According to B2GP-PLYP-D3(BJ)//ωB97X-D3(BJ), the gas-phase dissociative ionization e⁻ + Rh(iPr-amd) → Rh + iPr-amd⁺ (rearranged) + 2 e⁻ (iPr-amd: N,N'-diisopropylacetamidinato) (remark: not checked against measurements; a ground state's spin is unsure; an atom's spin-orbit lowering may be too small) has a thermodynamic threshold energy at 0 K of 8.54 eV.
According to ωB97M-V//ωB97X-D3(BJ), the gas-phase ion-pair formation e⁻ + AsHPh → AsH⁻ + Ph⁺ + e⁻ (remark: not checked against measurements) has a thermodynamic threshold energy at 0 K of 10.13 eV.
According to PBE0-D3(BJ)//ωB97X-D3(BJ), the gas-phase dissociative electron attachment e⁻ + Ti(OMe)4(OH2) → Ti(OMe)3(OH2) + OCH3⁻ (remark: not checked against measurements) has a thermodynamic threshold energy at 0 K of 2.35 eV.
According to PBE0-D3(BJ)//ωB97X-D3(BJ), the gas-phase ion-pair formation e⁻ + GeMe(OMe) → Ge(OMe)⁺ + CH3⁻ + e⁻ (remark: not checked against measurements) has a thermodynamic threshold energy at 0 K of 9.34 eV.
According to B2GP-PLYP-D3(BJ)//ωB97X-D3(BJ), the gas-phase dissociative ionization e⁻ + ZnEt2(NH3) → ZnEt(NH3)⁺ + C2H5 + 2 e⁻ (remark: not checked against measurements) has a thermodynamic threshold energy at 0 K of 7.70 eV.
At the PBE0-D3(BJ)//ωB97X-D3(BJ) level, the gas-phase dissociative electron attachment e⁻ + SiCl2(PMe3) → SiCl(PMe3) + Cl⁻ (remark: not checked against measurements) shows a thermodynamic threshold energy at 0 K of 0.65 eV.
At the B2GP-PLYP-D3(BJ)//ωB97X-D3(BJ) level, the gas-phase dissociative electron attachment e⁻ + LaHCl2 → LaHCl⁻ + Cl (remark: not checked against measurements) shows a thermodynamic threshold energy at 0 K of 4.27 eV.
According to PBE0-D3(BJ)//ωB97X-D3(BJ), dissociative electron ionisation of an isolated RuH2Cl molecule into RuHCl⁺, atomic hydrogen and 2 outgoing electrons (remark: not checked against measurements; a species has a lower, rearranged form) has a thermodynamic threshold energy at 0 K of 10.84 eV.
At the ωB97M-V//ωB97X-D3(BJ) level, the gas-phase dissociative ionization e⁻ + SiH(vinyl) → Si(vinyl) + H⁺ + 2 e⁻ (remark: not checked against measurements) shows a thermodynamic threshold energy at 0 K of 16.70 eV.
According to PBE0-D3(BJ)//ωB97X-D3(BJ), the gas-phase dissociative ionization e⁻ + Zn(nPr) → Zn⁺ + nPr + 2 e⁻ (remark: not checked against measurements) has a thermodynamic threshold energy at 0 K of 9.81 eV.
At the ωB97M-V//ωB97X-D3(BJ) level, the reaction TaO2(OH)(g) + e⁻ → TaO2⁻(g) + OH(g) (remark: not checked against measurements) shows a thermodynamic threshold energy at 0 K of 2.72 eV.
At the ωB97M-V//ωB97X-D3(BJ) level, the gas-phase dissociative ionization e⁻ + Al(nPr)Cl2 → AlCl2 + nPr⁺ (rearranged) + 2 e⁻ (remark: not checked against measurements) shows a thermodynamic threshold energy at 0 K of 10.55 eV.
At the PBE0-D3(BJ)//ωB97X-D3(BJ) level, the gas-phase dissociative ionization e⁻ + SiMe2(SiH3) → SiMe(SiH3) + CH3⁺ + 2 e⁻ (remark: not checked against measurements) shows a thermodynamic threshold energy at 0 K of 12.98 eV.
At the CCSD(T)//ωB97X-D3(BJ) level, the fragmentation of gaseous RhCl(OH) into RhCl and OH⁻ upon electron capture (remark: not checked against measurements) shows a thermodynamic threshold energy at 0 K of 1.30 eV.
According to CCSD(T)//ωB97X-D3(BJ), the gas-phase ion-pair formation e⁻ + FeCl3 → FeCl2⁺ + Cl⁻ + e⁻ (remark: not checked against measurements) has a thermodynamic threshold energy at 0 K of 9.02 eV.
At the PBE0-D3(BJ)//ωB97X-D3(BJ) level, the gas-phase ion-pair formation e⁻ + InHMe → InMe⁺ + H⁻ + e⁻ (remark: not checked against measurements) shows a thermodynamic threshold energy at 0 K of 8.08 eV.
At the r²SCAN-D4//ωB97X-D3(BJ) level, the gas-phase dissociative ionization e⁻ + HtBu-amd → (CH3)3CNHC(CH2)NC(CH3)3 + H⁺ + 2 e⁻ (parent molecule: N,N'-di-tert-butylacetamidine) shows a thermodynamic threshold energy at 0 K of 17.45 eV.
At the PBE0-D3(BJ)//ωB97X-D3(BJ) level, SnBr2⁻ formation by electron attachment to gas-phase SnClBr2 with loss of a neutral chlorine atom (remark: not checked against measurements) shows a thermodynamic threshold energy at 0 K of 0.28 eV.
According to ωB97M-V//ωB97X-D3(BJ), the gas-phase dissociative electron attachment e⁻ + AlMe(SiH3) → Al(SiH3) + CH3⁻ (remark: not checked against measurements) has a thermodynamic threshold energy at 0 K of 1.92 eV.
According to ωB97M-V//ωB97X-D3(BJ), the gas-phase dissociative electron attachment e⁻ + MnMe(CO)3 → Mn(CO)3⁻ + CH3 (remark: not checked against measurements; the double hybrid and the other functionals disagree; a ground state's spin is unsure; spin-contaminated) has a thermodynamic threshold energy at 0 K of 1.03 eV.
At the PBE0-D3(BJ)//ωB97X-D3(BJ) level, the gas-phase dissociative ionization e⁻ + hmds → (CH3)2SiNSi(CH3)3 + CH3⁺ + 2 e⁻ (parent molecule: bis(trimethylsilyl)aminyl radical) (remark: not checked against measurements) shows a thermodynamic threshold energy at 0 K of 11.68 eV.
At the PBE0-D3(BJ)//ωB97X-D3(BJ) level, gas-phase negative ion formation via e⁻ + RuClBr2 → RuBr2 + Cl⁻ (remark: not checked against measurements) shows a thermodynamic threshold energy at 0 K of -0.97 eV.
At the ωB97M-V//ωB97X-D3(BJ) level, the EI fragmentation MoS + e⁻ → S⁺ + Mo + 2e⁻ in the gas phase (remark: not checked against measurements) shows a thermodynamic threshold energy at 0 K of 14.03 eV.
According to r²SCAN-D4//ωB97X-D3(BJ), the gas-phase ion-pair formation e⁻ + tBuBr → CH3CBr(CH2)CH3⁺ (rearranged) + H⁻ + e⁻ (parent molecule: tert-butyl bromide) (remark: not checked against measurements) has a thermodynamic threshold energy at 0 K of 10.26 eV.